Q: What does HSEsol give for gallium-site silicon in tetragonal GaAu4La2Ge3 [P-4m2, tetragonal] (1 in 4)?
A: The density of states N(E) averaged over approximately EF ± 0.4 eV is 0.285 states/eV per atom.

Q: What does DFT (r2SCAN) give for an orthorhombic Pd2SrSb(001) slab [Pnma, orthorhombic] (9.5 Å film)?
A: The density of states N(E) averaged over approximately EF ± 0.2 eV is 0.433 states/eV per atom.

Q: What does DFT (r2SCAN) give for tetragonal Hf2Si [I4/mcm, tetragonal]?
A: The density of states N(E) averaged over approximately EF ± 0.4 eV is 0.395 states/eV per atom.

Task: estimate the DFT (r2SCAN) result for neutral antisite bismuth on the scandium sublattice (site 2 of 3) in orthorhombic BiSc5Te4 [Immm, orthorhombic] (30-atom cell, from the pure elements).
Answer: formation energy 2.91 eV